According to TASK on r2SCAN geometries, the anti-phase boundary on the (112) plane in cubic boron monophosphide in F-43m, cubic (cell with two inequivalent boundaries, repeated every 30 Å) (remark: not checked against measurements) has a calculated narrowing of the energy gap E_g of 0.555 eV, a valence band maximum relative to that of the perfect crystal of 0.201 eV and an E_CBM − E_CBM(perfect crystal) of -0.354 eV.